DFT results

Task: estimate the harmonic transition-state theory on rev-vdW-DF2 result for the reaction SiHBr3* → SiBr3* + H* on Si-terminated ZrSi2(021) (axes c < a < b) (remark: this method missed its lab check on barriers).
Answer: log10 of the rate constant of the forward reaction in s⁻¹ at 200 °C 11.6, log10 of the rate constant of the forward reaction in s⁻¹ at 300 °C 11.8, log10 of the rate constant of the forward reaction in s⁻¹ at 400 °C 11.8, log10 kb (s⁻¹ per site, unit coverages) at 300 °C -0.1 and log10 of the reaction probability per gas-surface collision at 300 °C -1.0

Q: What does harmonic transition-state theory on optB88-vdW//rev-vdW-DF2 give for CH3CH(CH3)OH(ads) → CH3CH(CH2)OH(ads) + H(ads) on Ir(111) at a CH2CHCH2 precoverage of 2.9 nm⁻² (A = 1.03 nm²) (remark: the same calculation in rev-vdW-DF2 missed its lab check on clean surfaces' barriers; the layer rearranges into a higher form than its reference, and a lower one may exist; may be too fast, as any rise to the separated fragments isn't counted)?
A: The log10 of the rate constant of the forward reaction in s⁻¹ at 200 °C is 2.9, the log10 of the rate constant of the forward reaction in s⁻¹ at 300 °C is 4.5 and the log10 of the rate constant of the forward reaction in s⁻¹ at 400 °C is 5.7.